[PBEsol] Sr2UMnO6 in Fm-3m: volume = 14 Å³/atom
[r²SCAN+D3(BJ)] Mg4S2I3Br in Cm: bulk modulus = 27 GPa